Calculated properties

Q: What does PBEsol give for the cobalt platinum silicide CoPtSi (P6₃/mmc, hexagonal)?
A: The formation energy is -0.50 eV per atom.